Simulation summary

According to r2SCAN+rVV10, Lu3BiO4Cl4 (space group P4mm) has a density of 7.88 g/cm³ and a cohesive energy Ec of 5.67 eV atom⁻¹.
According to DFT-PBE, orthorhombic NdNiGa₂ (space group Cmmm) has a density of 7.37 g/cm³, a formation energy with respect to competing phases of -28 meV/atom and a Fermi-level density of states of 0.62 per eV per atom.
Experimentally, Rb2Mn3S4 (orthorhombic, Cs2Mn3S4 type, Ibam) has a density of 3.42 g/cm³ (single crystal, X-ray). At the r2SCAN+rVV10 level, Rb2Mn3S4 (space group P1) shows a density of 3.58 g/cm³, a formation energy with respect to competing phases of 24 meV/atom and a cohesive energy Ec of 4.00 eV atom⁻¹.
At the DFT (r2SCAN) level, monoclinic Na₂FeTeO₆ (space group C2/c) shows a density of 4.47 g/cm³ and a cohesive energy Ec of 4.14 eV atom⁻¹.
According to DFT (r2SCAN), orthorhombic LiCrVO₄ (space group Imma) has a density of 4.15 g/cm³, a formation energy with respect to competing phases of 33 meV/atom and a cohesive energy Ec of 5.52 eV atom⁻¹.
As measured, CuS (P63/mmc) has a cohesive energy of 668 kJ/mol (heats of formation). As measured, CuS (covellite, P63/mmc) has a density of 4.76 g/cm³ (natural, 0.14% Fe, 0.11% insoluble). According to DFT-PBE, CuS (space group F-43m) has a density of 4.48 g/cm³, a formation energy with respect to competing phases of 7 meV/atom, a cohesive energy Ec of 3.49 eV atom⁻¹ and a Fermi-level density of states of 0.88 per eV per atom.
According to r2SCAN+rVV10, monoclinic TiP₂O₆ (space group P2₁/c) has a density of 3.00 g/cm³, a formation energy with respect to competing phases of 37 meV/atom and a cohesive energy Ec of 5.85 eV atom⁻¹.
At the DFT (r2SCAN) level, trigonal Re₂OsC (space group P3̄m1) shows a density of 19.50 g/cm³, a formation energy with respect to competing phases of 202 meV/atom, a cohesive energy Ec of 7.59 eV atom⁻¹ and a Fermi-level density of states of 0.49 per eV per atom.
At the r2SCAN+rVV10 level, hexagonal KBeBi (space group P6₃/mmc) shows a density of 4.91 g/cm³, a formation energy with respect to competing phases of 136 meV/atom and a cohesive energy Ec of 2.63 eV atom⁻¹.
At the r2SCAN+rVV10 level, rhombohedral In₂CrAsTe₃ (space group R3m) shows a density of 5.88 g/cm³, a formation energy with respect to competing phases of 28 meV/atom and a cohesive energy Ec of 3.19 eV atom⁻¹.
At the r2SCAN+rVV10 level, ZrZn (space group Pm-3m) shows a density of 7.16 g/cm³, a formation energy with respect to competing phases of -29 meV/atom, a cohesive energy Ec of 4.16 eV atom⁻¹ and a Fermi-level density of states of 0.15 per eV per atom.
According to DFT (r2SCAN), orthorhombic K₅V₄Mo₇O₃₁ (space group Amm2) has a density of 4.57 g/cm³, a formation energy with respect to competing phases of 75 meV/atom, a cohesive energy Ec of 5.45 eV atom⁻¹ and a Fermi-level density of states of 0.12 per eV per atom.
At the DFT (r2SCAN) level, rhombohedral manganese bismuth telluride (space group R3̄m) shows a density of 7.03 g/cm³, a formation energy with respect to competing phases of 18 meV/atom and a cohesive energy Ec of 2.75 eV atom⁻¹.
According to DFT-PBEsol, Ni6Si2B (space group P-62m) has a density of 7.76 g/cm³ and a Fermi-level density of states of 0.43 per eV per atom.
According to r2SCAN+rVV10, cubic Ag₃NbS₄ (space group P4̄3m) has a density of 4.21 g/cm³, a formation energy with respect to competing phases of 41 meV/atom and a cohesive energy Ec of 4.08 eV atom⁻¹.
According to DFT-PBE, tetragonal YRe₂Os₂B₄ (space group P4̄) has a density of 12.73 g/cm³, a formation energy with respect to competing phases of 67 meV/atom, a cohesive energy Ec of 7.22 eV atom⁻¹ and a Fermi-level density of states of 0.48 per eV per atom.
As measured, AgO (P21/c) has a density of 7.5 g/cm³ (298 K). According to DFT-PBE, cubic silver monoxide (space group Fm3̄m) has a density of 8.07 g/cm³, a formation energy with respect to competing phases of 159 meV/atom, a cohesive energy Ec of 2.76 eV atom⁻¹ and a Fermi-level density of states of 0.70 per eV per atom.
According to r2SCAN+D4, tetragonal bismuth oxyselenide (space group I4/mmm) has a density of 9.55 g/cm³ and a formation energy with respect to competing phases of -61 meV/atom.
At the DFT (r2SCAN) level, Zr2FeNiSi2 (space group P-62m) shows a density of 6.42 g/cm³, a formation energy with respect to competing phases of 67 meV/atom, a cohesive energy Ec of 5.76 eV atom⁻¹ and a Fermi-level density of states of 0.42 per eV per atom.
According to r2SCAN+D4, La2TeI2 (space group R-3m) has a density of 5.58 g/cm³, a formation energy with respect to competing phases of -8 meV/atom and a Fermi-level density of states of 0.51 per eV per atom.
At the DFT-PBE level, double perovskite Sr₂YBiO₆ shows a density of 6.20 g/cm³, a formation energy with respect to competing phases of -48 meV/atom and a cohesive energy Ec of 5.29 eV atom⁻¹.
According to r2SCAN+rVV10, hexagonal KC₆F (space group P6̄m2) has a density of 2.25 g/cm³, a formation energy with respect to competing phases of 74 meV/atom and a cohesive energy Ec of 6.68 eV atom⁻¹.
According to DFT (r2SCAN), tetragonal TlCuS (space group P4/nmm) has a density of 7.79 g/cm³, a formation energy with respect to competing phases of 22 meV/atom and a cohesive energy Ec of 3.31 eV atom⁻¹.
According to r2SCAN+U, cubic CuNi₃O₄ (space group Pm3̄m) has a density of 6.88 g/cm³, a formation energy with respect to competing phases of 46 meV/atom and a Fermi-level density of states of 0.18 per eV per atom.